Compound	Symmetry	Case	Theory	Remark	Result
Ga2VO4	Imma, No. 74	-	r²SCAN	-	net spin moment 0.00 μB per atom
Sc3ZrSn2C2	P3m1	(10-11) surface, ending in Sn over Sc and C and, on the other side, ending in Sc over C	r²SCAN	-	average surface energy 1.47 J m⁻²; mean direction-averaged surface stress (tensile positive) 1.3 N/m
Ba4Zr3TiO12	P4/mmm, No. 123	(101) face, terminated by a half layer of BaO, with ZrO2, BaO and TiO2 beneath, from the bulk band edges	HSE	-	ionization potential (IP) 5.59 eV
Ca3Ga2Si3O12 garnet	-	(110) face, terminated by a half layer of Ga2O2, with O, 2 O, CaSi, 2 O, CaSi, 2 O, CaSi, 2 O, O, Ga2O2 and O beneath, from the bulk band edges	HSE	-	conduction band minimum below the vacuum level 1.63 eV
K8At5Br3	R-3m, No. 166	bromine interstitial	r²SCAN+rVV10 with HSE06 band edges	-	E_ZPL (electron capture, initial charge 0) 2.11 eV; Franck-Condon shift dFC for capture of an electron by a center of charge 0 1.79 eV
GaVO4	C2/m, No. 12	vanadium vacancy defect, at the chemical potential limit most favorable to the defect	r²SCAN with HSE06 band edges	-	formation energy with the Fermi level at midgap 5.77 eV
Na5Pr4Si4O16F	I-4, No. 82	aluminum substitutional on silicon	r²SCAN with HSE06 band edges	4f levels left out	acceptor level (0/−) above Ev 1.32 eV; acceptor level (0/−) below Ec 4.92 eV
AgBiP2S6	P-1, No. 2	phosphorus vacancy defect, Wyckoff position 2i (0.06, 0.39, 0.93)	r²SCAN+rVV10 with HSE06 band edges	further charges may be stable	E_ZPL (electron capture, initial charge 0) 1.31 eV; Franck-Condon shift dFC for capture of an electron by a center of charge 0 0.63 eV; mean phonon energy Eph for capture of an electron by the 0 charge state 28 meV; lower bound on the electron–phonon coupling strength (Huang–Rhys S) for electron capture at defect charge 0 22.3; classical electron capture barrier for charge state 0 0.18 eV; free-to-bound emission peak (radiative electron capture, initial q = 0) 0.68 eV
Zn3In2Se6	R3, No. 146	hydrogen in an interstitial position	DD-RSH-CAM	-	transition level (+/−) above Ev 1.97 eV; transition level (+/−) below Ec 0.34 eV
GeSeTe (Te content 37.5%)	Pnma, No. 62	statistically disordered mixed crystal	r²SCAN+rVV10	The semilocal gap was 0.10 eV narrower at other k-points than at the end members' valleys, so the gap is too wide by about that	average Ge–Se nearest-neighbor distance 2.57 Å; average Ge–Te nearest-neighbor distance 2.75 Å
TiW7	P4/mmm, No. 123	(101) face, terminated by a half layer of TiW, with 2 W beneath	r²SCAN	-	average surface energy 3.75 J m⁻²; mean direction-averaged surface stress (tensile positive) 2.3 N/m
spinel ZnGa2O4	Fd-3m, No. 227	electron self-trapping	r²SCAN	no self-trapped carrier was found	energy gain of the trapped state over the delocalized state 0.00 eV